{"compound": "monoclinic Ag₂ZnF₈", "space_group": "P2₁/c", "method": "DFT (r2SCAN)", "conduction-band effective mass at 29° from [101] [m0]": 0.71, "conduction-band effective mass at 9° from [101̄] [m0]": 1.6}
{"compound": "Hg2Mo2O7", "space_group": "P-1", "method": "DFT (r2SCAN)", "electron DOS effective mass [m0]": 1.3, "effective density of states at the conduction band edge at room temperature [cm^-3]": 3.6e+19, "ΔE to next CB [eV]": 0.35, "m_h* [m0]": 2.2, "density of states effective mass of holes [m0]": 3.8, "N_v at room temperature [cm^-3]": 1.9e+20}
{"compound": "CaScTaIr2", "space_group": "I-4m2", "method": "DFT (r2SCAN)", "NN Ir–Ir separation [angstrom]": 2.59, "shortest Sc–Ir distance [angstrom]": 2.62, "shortest Ta–Ir distance [angstrom]": 2.62, "shortest Ca–Ir distance [angstrom]": 3.35}
{"compound": "monoclinic Cr(BF₄)₂", "space_group": "C2/c", "method": "r²SCAN+U", "hole effective mass at 13° from [101̄] [m0]": 8.9, "hole effective mass at 12° from [101] [m0]": 25, "b-axis hole effective mass [m0]": 37}